Simulation summary

| Formula | Symmetry | System | Functional | Remark | Most stable charge with Fermi level in mid gap [e] |
|---|---|---|---|---|---|
| 2H-MoS2 | P63/mmc | nitrogen interstitial (N_i), Δμi = 0 for all elements, relative to the elemental phases | HSE06 | a lower state may be missing; not checked against measurements | 0.00 |